First-principles data

1. YBi7W2Te2O24 (P1): r²SCAN+U formation energy from the elements -1.76 eV atom⁻¹
2. Pd3SnGeSb (Pnma): r²SCAN formation energy from the elements -0.41 eV atom⁻¹
3. HgMn6O13 (P-1): r²SCAN+U formation energy from the elements -1.64 eV atom⁻¹
4. InGa2O3N (Cc): HSE06 formation energy from the elements -1.32 eV atom⁻¹
5. Ca6La5InGa18O6S36 (P1): HSE06 formation energy from the elements -1.53 eV atom⁻¹
6. Mg26PdSe27 (I-4m2): HSEsol formation energy from the elements -1.33 eV atom⁻¹
7. Au2Ti4N3 (P-3m1): r²SCAN formation energy from the elements -1.43 eV atom⁻¹
8. TlCuO2 (R-3m): r²SCAN formation energy from the elements -0.66 eV atom⁻¹
9. Ba3Bi4O9 (R3): r²SCAN+U formation energy from the elements -1.99 eV atom⁻¹
10. Sr6YPd17 (R3m): r²SCAN formation energy from the elements -0.63 eV atom⁻¹
11. Ba15EuNi16O32 (Pmm2): r²SCAN+U formation energy from the elements -2.01 eV atom⁻¹
12. Bi2OSe2 (P4/nmm): r²SCAN+D4 formation energy from the elements -0.74 eV atom⁻¹